Simulation summary

Q: What does DFT (PBEsol) give for a sheet of WSSe (remark: doubtful)?
A: The mean electron effective mass is 0.62 m_e.

Q: What does DFT (PBEsol) give for tetragonal BAlN₂ (P4̄m2)?
A: The mean electron effective mass is 0.42 m_e.

Q: What does DFT (PBEsol) give for SnSi5C6 (Cm)?
A: The mean electron effective mass is 0.37 m_e.

Q: What does DFT (PBE) give for tetragonal HfGeO₄ (P4̄m2) (keeping the HfSnO₄ lattice)?
A: The mean electron effective mass is 0.15 m_e.

Task: estimate the PBE+D3(BJ) result for InB5N6 (R32).
Answer: mean electron effective mass 1.00 m_e

Q: What does DFT-LDA give for trigonal ScInAl₂N₄ (P3m1) (-2.25% isotropic strain within the (112̄0) plane)?
A: The mean electron effective mass is 0.29 m_e.

Q: What does r²SCAN+rVV10 give for trigonal YAl₂N₃ (P3̄m1)?
A: The mean electron effective mass is 0.38 m_e.

Task: estimate the optB88-vdW result for tetragonal NaTaO₃ (P4/mbm).
Answer: mean electron effective mass 0.43 m_e

Task: estimate the r²SCAN+rVV10 result for InGa3S4 (P3m1) (+2% biaxial strain in the (0001) plane).
Answer: mean electron effective mass 0.19 m_e

Task: estimate the PBEsol+D3(BJ) result for trigonal In₂GaAl₃N₆ (P3m1).
Answer: mean electron effective mass 0.17 m_e

Q: What does LDA+U give for orthorhombic MgZr₂O₅ (Cmcm)?
A: The mean electron effective mass is 1.45 m_e.

In the lab, SnO2 (P42/mnm) shows an electron mass of 0.3 m_e (density-of-states).
Q: What does rev-vdW-DF2 give for hexagonal SnO₂ (P6₂22)?
A: The mean electron effective mass is 0.35 m_e.

Task: estimate the GFN1-xTB (tight binding) result for rhombohedral ordered Ge₀.₂₅Si₀.₇₅ (R3m) (uniaxial [0001] strain of -1.2%).
Answer: mean electron effective mass 0.34 m_e

Q: What does DFT (PBEsol) give for K2NiF6 (Fm-3m)?
A: The mean electron effective mass is 2.72 m_e.

Q: What does DFT-LDA give for YTaO4 (P-4m2) (remark: doubtful)?
A: The mean electron effective mass is 0.62 m_e.

Task: estimate the DFT (PBE) result for LiNO3 (R3m).
Answer: mean electron effective mass 2.62 m_e

Task: estimate the DFT-LDA result for trigonal BiBr₃ (P3̄1m).
Answer: mean electron effective mass 0.46 m_e

Task: estimate the DFT (PBEsol) result for cubic Li₃Bi (uniaxial ε_[111] = -2.25%, ε_⊥ = 0).
Answer: mean electron effective mass 0.35 m_e

Q: What does r2SCAN meta-GGA give for trigonal GaBiO₄ (P3₁21) (+1.5% isotropic strain within the (0001) plane)?
A: The mean electron effective mass is 0.44 m_e.

Task: estimate the WC result for BaAl2SnO6 (R32) (at 7.5 GPa) (remark: doubtful: the gap is so narrow that the bands may be inverted).
Answer: mean electron effective mass 0.19 m_e

Task: estimate the r²SCAN+D4 result for rhombohedral AgHF₂ (R3̄m).
Answer: mean electron effective mass 0.57 m_e

Q: What does DFT-LDA give for GaAl3N4 (P3m1)?
A: The mean electron effective mass is 0.28 m_e.

Q: What does DFT (PBE) give for monoclinic Zn₄Se₂STe (Pm) (-0.75% isotropic strain within the (010) plane)?
A: The mean electron effective mass is 0.12 m_e.

Q: What does rev-vdW-DF2 give for α-SnSe (Pnma) (-1.2% biaxial strain in the (100) plane) (remark: doubtful)?
A: The mean electron effective mass is 0.19 m_e.

Q: What does PBEsol+D3 give for orthorhombic Si₂As₂O (Cmc2₁)?
A: The mean electron effective mass is 0.43 m_e.

Task: estimate the TPSS result for brownmillerite Sr₂In₂O₅ (Ima2) (uniaxial [100] strain of +1.6%).
Answer: mean electron effective mass 0.29 m_e

Task: estimate the DFT (PBE) result for NaSb (P21/c) (-1.5% uniaxial strain along [100]).
Answer: mean electron effective mass 0.24 m_e

Task: estimate the r2SCAN meta-GGA result for orthorhombic Be₃ZnO₄ (Amm2) (uniaxial ε_[010] = +2.25%, ε_⊥ = 0).
Answer: mean electron effective mass 0.47 m_e

Task: estimate the DFT (PBE) result for rhombohedral ordered Ga₀.₅Al₀.₅N (R3m) (+2% isotropic strain within the (0001) plane).
Answer: mean electron effective mass 0.20 m_e

Q: What does DFT (PBE) give for HfSnSiGeO8 (I-4m2)?
A: The mean electron effective mass is 0.35 m_e.

Q: What does DFT (PBEsol) give for cubic Hf₄CoIr₃Sb₄ (P4̄3m)?
A: The mean electron effective mass is 1.79 m_e.

Task: estimate the DFT (PBEsol) result for monoclinic LiNbO₃ (C2/m) (uniaxial [010] strain of -0.5%) (remark: doubtful).
Answer: mean electron effective mass 1.49 m_e